Calculated properties

When TeO<sub>3</sub> (P6<sub>3</sub>22, #182) is calculated with r2SCAN+rVV10, the ρ is 6.72 g/cc, the E<sub>hull</sub> (compound itself excluded from the hull) is 68 meV/atom and the cohesive energy is 3.71 eV/atom. Measurements on TeO3 (amorphous, α) find a density of 5.075 g/cm³ (289 K).
When an Au contact to BAs(001) is calculated with r2SCAN, the specific interface energy γ<sub>i</sub> is 0.655 J/m^2.
We ran r2SCAN+rVV10 with HSE06 band edges on cubic Bi<sub>2</sub>Sn<sub>2</sub>O<sub>7</sub>(110) covered by fcc Pt(110) (remark: this method failed a lab check: a barrier's change between two metals on one substrate) and found that its Schottky barrier to the conduction band is 1.27 eV and its Schottky barrier to the valence band is 2.24 eV.
We ran r2SCAN+rVV10 on the trigonal CaSb<sub>2</sub>O<sub>6</sub>(10-12)/tetragonal ZnP<sub>2</sub>(001) interface and found that its W<sub>sep</sub> is 1.33 J/m^2, its minimum distance across the interface d<sub>min</sub> is 1.61 Å and its interface dipole (ID) is 0.525 eV.
We ran r2SCAN+rVV10 on the cubic NaBr(100)/tetragonal CuInSe<sub>2</sub>(110) interface, fit 3 and found that its W<sub>sep</sub> is 0.198 J/m^2, its minimum distance across the interface d<sub>min</sub> is 2.84 Å and its interface dipole (ID) is -0.781 eV.
When rock-salt LiF(100) covered by cubic LaRu<sub>2</sub>(100) is calculated with r2SCAN+rVV10 with HSE06 band edges (remark: this method failed a lab check: a barrier's change between two metals on one substrate), the Schottky barrier to the conduction band is 5.03 eV and the Schottky barrier to the valence band is 6.82 eV.
We ran a dielectric-dependent hybrid with spin–orbit coupling on the PbTiO<sub>3</sub>/CaSnO<sub>3</sub> interface, pseudomorphic on KTaO<sub>3</sub>(001) and found that its valence band offset (first layer relative to the second layer) is 1.86 eV, its computed energy gap of the first layer is 2.37 eV and its computed energy gap of the second layer is 4.83 eV.
We ran r2SCAN+rVV10 on the rhombohedral SrSn<sub>2</sub>As<sub>2</sub>(0001)/trigonal MgI<sub>2</sub>(0001) interface and found that its minimum distance across the interface d<sub>min</sub> is 4.14 Å and its interface dipole (ID) is 0.352 eV.